Simulation summary

Task: estimate the DFT-r2SCAN result for TiMg2SiN4 in Pmn2_1 (T/K = 300).
Answer: lattice thermal conductivity κL in the a direction 54 W/mK, b-axis lattice thermal conductivity 43 W/mK and phonon thermal conductivity parallel to c 55 W/mK

Task: estimate the r²SCAN+SOC result for mobile holes (h⁺) in antifluorite Na2Te.
Answer: maximum power factor per unit relaxation time (PF/τ) at 300 K 13 ×10¹⁰ W/(m K² s), maximum power factor per unit relaxation time (PF/τ) at 600 K 35 ×10¹⁰ W/(m K² s) and maximum power factor per unit relaxation time (PF/τ) at 900 K 51 ×10¹⁰ W/(m K² s)

Task: estimate the r²SCAN+SOC result for holes in BaCu2O4 in I41/a (remark: The undoped crystal's own electrons and holes change the coefficient by 10 μV/K or more up to 10¹⁸ per cm³ at 600 K and up to 10²⁰ at 900 K, and the second set's often at heavier doping and lower temperature too. Those values hang on the gap, and on giving electrons and holes the same relaxation time. r2SCAN usually makes a gap too narrow. HSE06 gives these bands a gap of 2.22 eV; The holes are so heavy that they may hop rather than move in bands, which the calculation assumes).
Answer: maximum power factor per unit relaxation time (PF/τ) at 300 K 21 ×10¹⁰ W/(m K² s), maximum power factor per unit relaxation time (PF/τ) at 600 K 25 ×10¹⁰ W/(m K² s) and maximum power factor per unit relaxation time (PF/τ) at 900 K 26 ×10¹⁰ W/(m K² s)

Task: estimate the DFT-r2SCAN result for Al6Ge5 in R-3c (at 600 K).
Answer: wavenumber below which vibrational modes carry 50% of the heat current 39 cm^-1 and wavenumber below which vibrational modes carry 90% of the heat current 96 cm^-1